DFT (PBEsol) run on CaMgY2 (P4/mmm) finished: density of states within about 0.2 eV of the Fermi energy = 1.120 states/eV per atom, average electron speed at the Fermi level = 1.878 10⁵ m/s, shear modulus (VRH average) = 21.10 GPa, polycrystalline Young's modulus (Hill) = 52.09 GPa, stiffness matrix element C11 = 55.53 GPa, stiffness matrix element C12 = 24.45 GPa
DFT (PBEsol) run on Mg2SeTe (P3m1) finished: calculated VBM–CBM gap = 1.71 eV
HSE06 hybrid DFT run on rhombohedral Bi2Se3 (R-3m), Co substituting for Bi, 1 in 14 finished: calculated max. energy gap near EF = 1.104 eV, calculated energy separation between the highest filled and lowest empty states = 1.104 eV; vs experimental value: undoped Bi2Se3 (rhombohedral, R-3m): band gap = 0.3 eV (single crystal)
HISS run on Cu3InSe4(100) surface (I-42m), 11.2 Å film finished: calculated VBM–CBM gap = 0.00 eV
DFT (PBEsol) run on Ru4RhAl5, (110) thin film, about 9 Å thick ({310} on the underlying cubic axes), with Pt for the outermost Al finished: average nearest-neighbour interatomic distance = 2.524 Å, separation of the outermost nuclei along the surface normal = 8.274 Å, nearest-neighbour separation between a substitutional atom and the host film = 2.562 Å
HISS run on Mg5Pd4In4 (I4/m) finished: density of states within about 0.4 eV of the Fermi energy = 0.225 states/eV per atom
r2SCAN meta-GGA run on MgHg2STeSe (Cm) finished: formation energy = -0.60 eV/atom
r2SCAN+SOC run on Hf6CuZn5 (Immm) (remark: doubtful: it includes the strain energy of another functional's geometry) finished: formation energy = -0.20 eV/atom
HSE06 hybrid DFT run on strontium tungsten oxide (SrWO4) (P2/c) finished: calculated VBM–CBM gap = 4.81 eV
DFT-LDA run on Hf2Se3 (C2/c), (010) surface, 22.3 Å film finished: density of states within about 0.2 eV of the Fermi energy = 0.501 states/eV per atom
r2SCAN meta-GGA run on 6H-BaRuO3 (P63/mmc), Mn substituting for Ru (site 2 of 2), 1 in 6 (remark: doubtful: the cells may be in different spin or electronic states, so their differences needn't come from the stated change) finished: density of states within about 0.4 eV of the Fermi energy = 0.263 states/eV per atom
r2SCAN meta-GGA run on potassium bromide (KBr) (R3m) finished: bulk modulus = 16 GPa; vs experimental value: KBr (NaCl structure, Fm-3m): bulk modulus = 14.8 GPa (298 K, adiabatic)
DFT (PBEsol) run on ScHfPt4Si2 (Amm2), neutral V_{Hf} center, 32-atom cell, from the pure elements finished: ΔEf = 3.46 eV
DFT (PBEsol) run on LaPd4Sn2(100) surface (P42/mnm), 4.0 Å film finished: average nearest-neighbour interatomic distance = 2.686 Å, film thickness (nucleus to nucleus) = 3.439 Å, shortest interatomic distance = 2.559 Å
HSEsol run on LiPoO2Br(010) surface (P21/m), 4.1 Å film finished: E_vac − E_CBM = 3.67 eV
SCAN+rVV10 run on Y2Pt4AgAl3 (P-4m2) (remark: doubtful: it includes the strain energy of another functional's geometry) finished: formation energy = -1.19 eV/atom
TASK run on Al2SbBi(110) surface (I-42d), 17.7 Å film finished: valence band maximum below the vacuum level = 4.79 eV
r2SCAN meta-GGA run on Nb4Ru5Zn (P4/mmm), neutral V_{Nb} center (14-fold site), 40-atom cell finished: mean outward NN displacement Δr around the defect = -0.023 Å, maximum atomic displacement in the host lattice = 0.129 Å
SG4 run on LaAg5Zn7 (C2) finished: density of states within about 0.4 eV of the Fermi energy = 0.461 states/eV per atom
r2SCAN meta-GGA run on Ta5Si3 (Fmmm), Pb substituting for Ta (11-fold site), 1 in 20 finished: lattice parameter a = 9.324 Å, b = 9.233 Å, cell parameter along the c axis = 11.95 Å, average bond length at the dopant site (11 nearest neighbors) = 2.945 Å, relative change in volume per atom = 1.793 %
DFT (PBEsol) run on CaNiSb2 (P4/nmm) (remark: doubtful) finished: density of states within about 0.2 eV of the Fermi energy = 0.499 states/eV per atom
PET-MAD-S 1.6 (machine-learned potential) run on Pb4Se3Te (Cmmm), neutral Pb_{i} center, 32-atom cell, from the pure elements finished: ΔEf = 2.27 eV
DFT (PBEsol) run on BaHfS3 (Pnma), (001) surface, 13.8 Å film finished: E_vac − E_CBM = 4.61 eV
DFT (PBEsol) run on CdZn2Se3 (I-4m2), neutral V_{Cd} center, 30-atom cell, from the pure elements finished: ΔEf = 3.02 eV
r2SCAN meta-GGA run on Mg5In2Ga (I4/mmm) finished: volume = 21.4 Å^3/atom
HSEsol run on BaSr2AlO4F (I4/mcm), Ca_{Sr} center, 1 in 8 finished: calculated max. energy gap near EF = 6.208 eV, calculated energy separation between the highest filled and lowest empty states = 6.208 eV
r2SCAN meta-GGA run on MgIn3Sn2, (010) thin film, about 14 Å thick (on the ordered crystal's own axes), with Sb for the outermost Sn finished: WF = 3.86 eV
r2SCAN+rVV10 run on Ni2PtF8 (C2/m) (remark: not the ground state) finished: largest local magnetic moment (spin contribution) = 1.752 μB
r2SCAN meta-GGA run on Pd3Bi2S2 (I213), Sn_{Bi} center, 1 in 8 finished: density of states within about 0.4 eV of the Fermi energy = 0.272 states/eV per atom
HSE06+D3 run on SbSeCl (P63mc), nanosheet, 2 layers (remark: doubtful) finished: valence band maximum below the vacuum level = 7.09 eV
r2SCAN+rVV10 run on HfCrSi (Pnma), Y_{Hf} center, 1 in 8 finished: substitution energy = 1.11 eV
HSE06 hybrid DFT run on CaScNi2Al4(010) surface (Amm2), 10.0 Å film finished: WF = 4.02 eV